cubic TiNiAgAl (#216) / LDA / DOS within ~0.2 eV of EF 0.516 states/eV per atom / average Fermi velocity 2.167 10⁵ m/s
monoclinic Cu2Co2Al7 (#12) / MACE-MPA-0 (machine-learned potential) / K0 121 GPa